First-principles data

PBEsol predicts that rocksalt-structured Al0.75Sc0.25N with substitutional Zr (12.5% of cation sites) and charge-compensating cation vacancies (4.17% of cation sites) (σ = 0, single SQS configuration, Al28Sc12Zr6N48) (remark: the same calculation in r2SCAN+rVV10 missed its lab check) has an energy relative to the wurtzite phase of 1.2 meV per formula unit.
ωB97X-D3(BJ) predicts that gaseous MnF3⁻ (sextet, anion of: manganese trifluoride) has a stockholder (Hirshfeld) charge on Mn of 0.36 e, a net charge on each F atom from Hirshfeld population analysis of -0.45 e, a Hirshfeld spin population on the Mn atom of 4.69 and an integrated spin density on each F atom (Hirshfeld partitioning) of 0.10.